Compound & Symmetry & Functional & Result \\
\hline
Hf$_2$ZnN & R$\bar{3}$m, rhombohedral & GGA-PBEsol & C$_{13}$ 102.7 GPa; C$_{33}$ 232.3 GPa; C$_{44}$ 92.39 GPa; unscreened plasma energy averaged over polarisation directions 4.216 eV; ab-plane unscreened plasma frequency 4.471 eV; bare c-axis plasma frequency ω$_p$,c 3.653 eV \\
Ag$_3$AuS$_2$ & R32, rhombohedral & GGA-PBEsol & C$_{13}$ 39.28 GPa; C$_{33}$ 69.48 GPa; C$_{44}$ 1.99 GPa; Poisson's ratio (Hill) 0.449 \\
anti-K2NiF4-type Sr$_4$Sb$_2$O & - & r²SCAN & C$_{13}$ 23.84 GPa; C$_{33}$ 79.34 GPa; C$_{44}$ 27.09 GPa; Poisson's ratio (Hill) 0.221; isotropic aggregate V$_P$ 4.282 km/s; isotropic aggregate V$_S$ 2.562 km/s \\
ZrVRu2 & P4/mmm & GGA-PBEsol & C$_{13}$ 214.3 GPa; C$_{33}$ 240.6 GPa; C$_{44}$ 64.29 GPa; ⟨ρλ⟩ (orientational average) 8.792 10⁻¹⁶ Ω m²; ab-plane ρ × λ 9.731 10⁻¹⁶ Ω m²; (ρλ)_c 7.369 10⁻¹⁶ Ω m² \\
NaTlS & P3m1, trigonal & GGA-PBEsol & C$_{13}$ 11.16 GPa; C$_{33}$ 26.39 GPa; C$_{44}$ 5.84 GPa; Poisson's ratio (Hill) 0.303; isotropic aggregate V$_P$ 2.305 km/s; isotropic aggregate V$_S$ 1.226 km/s \\
Ag$_2$GaBS$_4$ & I$\bar{4}$, tetragonal & GGA-PBEsol & C$_{13}$ 73.00 GPa; C$_{33}$ 101.1 GPa; C$_{44}$ 19.34 GPa; Poisson's ratio (Hill) 0.381; isotropic aggregate V$_P$ 4.886 km/s; isotropic aggregate V$_S$ 2.142 km/s \\
ZrRh$_2$Cu & P4/mmm, tetragonal & GGA-PBEsol & C$_{13}$ 172.2 GPa; C$_{33}$ 292.5 GPa; C$_{44}$ 111.0 GPa; unscreened plasma energy averaged over polarisation directions 4.287 eV; ab-plane unscreened plasma frequency 4.554 eV; bare c-axis plasma frequency ω$_p$,c 3.693 eV \\
MgHgZn$_2$Te$_4$ & P$\bar{4}$m2, tetragonal & PBEsol+D3 & C$_{13}$ 48.97 GPa; C$_{33}$ 67.50 GPa; C$_{44}$ 16.87 GPa; Poisson's ratio (Hill) 0.379; isotropic aggregate V$_P$ 3.515 km/s; isotropic aggregate V$_S$ 1.551 km/s \\
CoIr$_5$ & P4/mmm, tetragonal & GGA-PBEsol & C$_{13}$ 237.3 GPa; C$_{33}$ 550.3 GPa; C$_{44}$ 262.9 GPa; maximum local spin moment 1.284 μB; Poisson's ratio (Hill) 0.239; isotropic aggregate V$_P$ 5.570 km/s \\
Ca$_2$ScTaO$_6$ & R$\bar{3}$, rhombohedral & GGA-PBEsol & C$_{13}$ 88.72 GPa; C$_{33}$ 234.0 GPa; C$_{44}$ 10.43 GPa; Poisson's ratio (Hill) 0.391 \\
RbScTe$_2$ & P$\bar{3}$m1, trigonal & LDA & C$_{13}$ 20.41 GPa; C$_{33}$ 70.62 GPa; C$_{44}$ 20.43 GPa; Poisson's ratio (Hill) 0.260; isotropic aggregate V$_P$ 3.514 km/s; isotropic aggregate V$_S$ 2.002 km/s \\
PSeBr & R3m, rhombohedral & rev-vdW-DF2 & C$_{13}$ 10.58 GPa; C$_{33}$ 36.56 GPa; C$_{44}$ 6.96 GPa; Poisson's ratio (Hill) 0.285 \\
RbRhTe$_2$ & R$\bar{3}$m, rhombohedral & GGA-PBEsol & C$_{13}$ 27.16 GPa; C$_{33}$ 53.00 GPa; C$_{44}$ 21.79 GPa; Poisson's ratio (Hill) 0.276; isotropic aggregate V$_P$ 3.455 km/s; isotropic aggregate V$_S$ 1.923 km/s \\
LaTi$_2$GaC & P4/mmm, tetragonal & GGA-PBEsol & C$_{13}$ 32.77 GPa; C$_{33}$ 197.8 GPa; C$_{44}$ 22.11 GPa; maximum local spin moment 0.132 μB; Poisson's ratio (Hill) 0.300; isotropic aggregate V$_P$ 5.436 km/s \\
In$_4$GaP$_4$As & I$\bar{4}$m2, tetragonal & GGA-PBEsol & C$_{13}$ 52.44 GPa; C$_{33}$ 97.60 GPa; C$_{44}$ 43.55 GPa; Poisson's ratio (Hill) 0.286; Vickers hardness (empirical model) 5.060 GPa; isotropic aggregate V$_P$ 4.789 km/s \\
Li$_2$SrCaAs$_2$ & P$\bar{3}$m1, trigonal & GGA-PBEsol & C$_{13}$ 25.40 GPa; C$_{33}$ 62.97 GPa; C$_{44}$ 39.00 GPa; Poisson's ratio (Hill) 0.181; isotropic aggregate V$_P$ 5.001 km/s; isotropic aggregate V$_S$ 3.121 km/s \\
Y$_2$ZnFe$_3$ & R$\bar{3}$m, rhombohedral & GGA-PBEsol & C$_{13}$ 72.52 GPa; C$_{33}$ 167.3 GPa; C$_{44}$ 35.25 GPa; maximum local spin moment 1.668 μB; Poisson's ratio (Hill) 0.323; isotropic aggregate V$_P$ 4.774 km/s \\
Ru$_7$Al$_2$ & P$\bar{3}$m1, trigonal & GGA-PBEsol & C$_{13}$ 150.5 GPa; C$_{33}$ 477.4 GPa; C$_{44}$ 66.45 GPa; maximum local spin moment 1.008 μB; Poisson's ratio (Hill) 0.355; isotropic aggregate V$_P$ 6.046 km/s \\
Zr2VIn & P4/mmm & HSE06 & C$_{13}$ 91.83 GPa; C$_{33}$ 129.9 GPa; C$_{44}$ 31.73 GPa; Poisson's ratio (Hill) 0.360; isotropic aggregate V$_P$ 4.692 km/s; isotropic aggregate V$_S$ 2.194 km/s \\
Ga$_2$AlBSb$_4$ & I$\bar{4}$2m, tetragonal & GGA-PBEsol & C$_{13}$ 44.05 GPa; C$_{33}$ 94.72 GPa; C$_{44}$ 47.36 GPa; Poisson's ratio (Hill) 0.246; Vickers hardness (empirical model) 5.718 GPa; isotropic aggregate V$_P$ 4.570 km/s \\
K5AgO2Po & P4/mmm & LDA & C$_{13}$ 16.62 GPa; C$_{33}$ 60.58 GPa; C$_{44}$ 7.98 GPa; Poisson's ratio (Hill) 0.303; isotropic aggregate V$_P$ 3.495 km/s; isotropic aggregate V$_S$ 1.859 km/s \\
AcAgOSe & P4/nmm, tetragonal & LDA & C$_{13}$ 60.16 GPa; C$_{33}$ 87.16 GPa; C$_{44}$ 39.20 GPa; Poisson's ratio (Hill) 0.294; isotropic aggregate V$_P$ 3.826 km/s; isotropic aggregate V$_S$ 2.065 km/s \\
Zn$_2$SeTe & P3m1, trigonal & GGA-PBEsol & C$_{13}$ 32.20 GPa; C$_{33}$ 110.0 GPa; C$_{44}$ 20.86 GPa; Poisson's ratio (Hill) 0.304; isotropic aggregate V$_P$ 4.008 km/s; isotropic aggregate V$_S$ 2.127 km/s \\
CuZn2Al & I-4m2 & HSE06 & C$_{13}$ 70.44 GPa; C$_{33}$ 128.6 GPa; C$_{44}$ 6.72 GPa; Poisson's ratio (Hill) 0.448; isotropic aggregate V$_P$ 3.970 km/s; isotropic aggregate V$_S$ 1.223 km/s \\